Simulation summary

O dangling bond (backed by two Al) with F in place of the O near the interface of amorphous Al2O3 on monolayer WSe2, 1.5 Å from interface 1 on the amorphous Al₂O₃ side by HISS (remark: one site in one model; shallow levels aren't counted) -> equilibrium defect charge for any Fermi-level position within the band gap of monolayer WSe₂ 0.00 e
O vacancy near the interface of an amorphous HfO₂ layer on a WSe₂ monolayer, interface 1, depth 4.6 Å into a-HfO₂, 4 hafnium neighbors by r2SCAN+rVV10 (remark: one site in one model; shallow levels aren't counted; a lower structure may be missing) -> equilibrium defect charge for any Fermi-level position within the band gap of monolayer WSe₂ 2 e